Q: What does phonons alone in PBEsol, at 300 K give for tetragonal MgScH4 (P4/mmm)?
A: The electron mean free path at 300 K is 10.5 nm.

Task: estimate the phonons alone in PBEsol, at 300 K result for CaMg2Si2 (P4/mmm).
Answer: electron mean free path at 300 K 15.7 nm

Task: estimate the phonons alone in PBEsol, at 300 K result for LiPt2Zn (P4/mmm).
Answer: electron mean free path at 300 K 33.3 nm

Q: What does phonons alone in PBEsol, at 300 K give for HfZr (Pmma)?
A: The electron mean free path at 300 K is 4.2 nm.

Q: What does phonons alone in PBEsol, at 300 K give for CaCu2Ge2 (I4/mmm)?
A: The electron mean free path at 300 K is 12.5 nm.

Q: What does phonons alone in PBEsol, at 300 K give for tetragonal ThAsTe (I4/mmm)?
A: The electron mean free path at 300 K is 6.2 nm.

Q: What does phonons alone in r²SCAN, at 300 K give for Ba5Zn2Ga3Pb (P-6m2)?
A: The electron mean free path at 300 K is 11.1 nm.

Q: What does phonons alone in PBEsol, at 300 K give for tetragonal CuPdLaSi2 (I-4m2)?
A: The electron mean free path at 300 K is 9.8 nm.

Q: What does phonons alone in r²SCAN, at 300 K give for rock-salt LaTe (Fm-3m)?
A: The electron mean free path at 300 K is 5.0 nm.

Task: estimate the phonons alone in PBEsol, at 300 K result for Ni3ZnGaGe (P-6m2).
Answer: electron mean free path at 300 K 11.0 nm

Q: What does phonons alone in PBEsol, at 300 K give for cubic BiRuTh (F-43m)?
A: The electron mean free path at 300 K is 0.9 nm.

Task: estimate the phonons alone in PBEsol, at 300 K result for Zr6CoBi2 (P-62m).
Answer: electron mean free path at 300 K 3.0 nm

Task: estimate the phonons alone in PBEsol, at 300 K result for orthorhombic CuRh2Co2B2 (Cmmm).
Answer: electron mean free path at 300 K 4.4 nm

Task: estimate the phonons alone in r²SCAN, at 300 K result for tetragonal Nb2La3N6 (I4/mmm).
Answer: electron mean free path at 300 K 6.7 nm

Q: What does phonons alone in PBEsol, at 300 K give for orthorhombic AlLa2Si (Amm2)?
A: The electron mean free path at 300 K is 2.7 nm.

Q: What does phonons alone in PBEsol, at 300 K give for hexagonal Be2Pd3Sr (P6/mmm)?
A: The electron mean free path at 300 K is 16.6 nm.

Task: estimate the phonons alone in PBEsol, at 300 K result for rhombohedral ZrSc2YN4 (R3m).
Answer: electron mean free path at 300 K 11.6 nm

Q: What does phonons alone in PBEsol, at 300 K give for cubic AlLa3Cl3 (Pm-3m)?
A: The electron mean free path at 300 K is 18.4 nm.

Q: What does phonons alone in PBEsol, at 300 K give for Hf2ReIr (P4/mmm)?
A: The electron mean free path at 300 K is 26.9 nm.

Q: What does phonons alone in PBEsol, at 300 K give for antiperovskite AlSc3N?
A: The electron mean free path at 300 K is 9.9 nm.

Task: estimate the phonons alone in PBEsol, at 300 K result for tetragonal NbZrGe2Sb2 (P4mm).
Answer: electron mean free path at 300 K 11.4 nm

Q: What does phonons alone in PBEsol, at 300 K give for Sn4As3 (R-3m)?
A: The electron mean free path at 300 K is 10.2 nm.

Q: What does phonons alone in PBEsol, at 300 K give for hexagonal RuTiB (P-62m)?
A: The electron mean free path at 300 K is 4.7 nm.

Q: What does phonons alone in PBEsol, at 300 K give for orthorhombic IrScGe (Pnma)?
A: The electron mean free path at 300 K is 5.5 nm.